DFT results

Compound, Space group, Case, Theory, Remark, Surface energy [J/m2]
V3OsBe8, P3m1, (01-11) surface, DFT-r2SCAN, -, 3.37
(101)-oriented Sr4In2N surface, I4_1/amd, -, DFT-r2SCAN, -, 0.62
CsScO2, P4/nmm, (001) surface, DFT-r2SCAN, -, 0.10
(201)-oriented Zr2Fe3Ni surface, Pmma, -, DFT-r2SCAN, -, 2.33
(3-1-21)-oriented ScZr2Ni2 surface, R-3, no spin, DFT-r2SCAN, -, 1.64
(001)-oriented Ni7Pd3Au2 surface, P-1, -, DFT-r2SCAN, -, 1.01
(210)-oriented cubic double perovskite Sr2AlSbO6 surface, -, -, DFT-r2SCAN, -, 1.47
(105)-oriented SmRh2Ge2 surface, I4/mmm, -, DFT-r2SCAN, -, 1.37
(10-11)-oriented Mo2ZnN surface, P6_3/mmc, -, DFT-PBEsol, -, 2.21
(010)-oriented MgIn2SnN4 surface, Pc, -, r²SCAN+rVV10, -, 1.55
(011)-oriented Ba6Ca2HgSe3O18 surface, Immm, -, DFT-r2SCAN, may be polar, 0.91
(01-15)-oriented Y2NiBi2 surface, R3m, no spin, r²SCAN+rVV10, -, 1.15